1. Ba0.5Ca0.5Zr0.75Sn0.25O3/LaScO3 on LaInO3(001): a dielectric-dependent hybrid + SOC (remark: this method failed a lab check: barrier for electrons) conduction band lineup (LaScO3 measured from Ba0.5Ca0.5Zr0.75Sn0.25O3) 0.616 eV
2. KTaO3/KxAg1−xTaO3 (x = 0.5) on KTaO3(001): a dielectric-dependent hybrid + SOC (remark: this method failed a lab check: barrier for electrons) conduction band lineup (K0.5Ag0.5TaO3 measured from KTaO3) 0.076 eV
3. AlAs1−xPx (x = 0.1875)/AlxGa1−xAs (x = 0.3125) on AlAs(001): HSE06 + SOC conduction band lineup (Al0.3125Ga0.6875As measured from AlAs0.8125P0.1875) 0.218 eV, valence band lineup (AlAs0.8125P0.1875 measured from Al0.3125Ga0.6875As) -0.466 eV, theoretical bandgap of AlAs0.8125P0.1875 1.939 eV, theoretical bandgap of Al0.3125Ga0.6875As 1.691 eV
4. InxAl1−xSb (x = 0.875)/InxAl1−xSb (x = 0.625) on InSb(110): HSE06 + SOC conduction band lineup (In0.625Al0.375Sb measured from In0.875Al0.125Sb) 0.157 eV, valence band lineup (In0.875Al0.125Sb measured from In0.625Al0.375Sb) 0.055 eV, theoretical bandgap of In0.875Al0.125Sb 0.216 eV, theoretical bandgap of In0.625Al0.375Sb 0.428 eV
5. Si1−xGex (x = 0.9375)/Si1−xGex (x = 0.65625) on Ge(001): HSE06 + SOC conduction band lineup (Si0.34375Ge0.65625 measured from Si0.0625Ge0.9375) -0.183 eV, valence band lineup (Si0.0625Ge0.9375 measured from Si0.34375Ge0.65625) 0.160 eV, theoretical bandgap of Si0.0625Ge0.9375 0.760 eV, theoretical bandgap of Si0.34375Ge0.65625 0.737 eV
6. CaHfO3/LaAl0.25Sc0.75O3 on Ca0.5Pb0.5SnO3(001): a dielectric-dependent hybrid + SOC (remark: this method failed a lab check: barrier for electrons) conduction band lineup (LaAl0.25Sc0.75O3 measured from CaHfO3) 0.087 eV
7. Al0.875Ga0.125As0.8125P0.1875/Al0.1875Ga0.8125As0.625P0.375 on GaAs(001): HSE06 + SOC conduction band lineup (Al0.1875Ga0.8125As0.625P0.375 measured from Al0.875Ga0.125As0.8125P0.1875) 0.226 eV, valence band lineup (Al0.875Ga0.125As0.8125P0.1875 measured from Al0.1875Ga0.8125As0.625P0.375) -0.354 eV, theoretical bandgap of Al0.875Ga0.125As0.8125P0.1875 1.949 eV, theoretical bandgap of Al0.1875Ga0.8125As0.625P0.375 1.820 eV
8. BiScO3/BaGeO3 on BiScO3(001): a dielectric-dependent hybrid + SOC (remark: this method failed a lab check: barrier for electrons) conduction band lineup (BaGeO3 measured from BiScO3) -2.346 eV
9. Al0.0625Ga0.9375As0.25P0.75/GaP on GaP(001): HSE06 + SOC conduction band lineup (GaP measured from Al0.0625Ga0.9375As0.25P0.75) 0.045 eV, valence band lineup (Al0.0625Ga0.9375As0.25P0.75 measured from GaP) 0.180 eV, theoretical bandgap of Al0.0625Ga0.9375As0.25P0.75 1.993 eV, theoretical bandgap of GaP 2.218 eV
10. InxAl1−xN (x = 0.1875)/GaN on GaN(10−10): HSE06 + SOC conduction band lineup (GaN measured from In0.1875Al0.8125N) -0.217 eV, theoretical bandgap of In0.1875Al0.8125N 3.589 eV, theoretical bandgap of GaN 3.222 eV
11. Al0.375Ga0.625As0.5P0.5/Ge on Ge(110): HSE06 + SOC (remark: this method failed a lab check: barrier for electrons) conduction band lineup (Ge measured from Al0.375Ga0.625As0.5P0.5) -0.252 eV
12. GaAs1−xPx (x = 0.9375)/GaAs1−xPx (x = 0.5) on GaAs0.5P0.5(001): HSE06 + SOC conduction band lineup (GaAs0.5P0.5 measured from GaAs0.0625P0.9375) 0.241 eV, valence band lineup (GaAs0.0625P0.9375 measured from GaAs0.5P0.5) -0.159 eV, theoretical bandgap of GaAs0.0625P0.9375 1.922 eV, theoretical bandgap of GaAs0.5P0.5 2.005 eV